low-density non-crystalline InGaZnO4 (mass density 5.24 g/cm³), O atom (bonded to 2 In, 1 Ga and 1 Zn; 3.90 Å from the defect) at an O vacancy holding one H (charge -1; as H on metal; the missing O was bonded to 1 In, 1 Ga and 1 Zn; nearest metals Zn at 1.5 Å, Ga at 1.9 Å, In at 2.2 Å, Zn at 2.7 Å and In at 3.1 Å) / LAK on r2SCAN geometries (remark: such values missed their lab check; a learned potential made the glass; metals trap two of the electrons, and in HSE06 such forms are almost never as stable as charge +1) / quadrupole coupling C_Q of ¹⁷O 1.66 MHz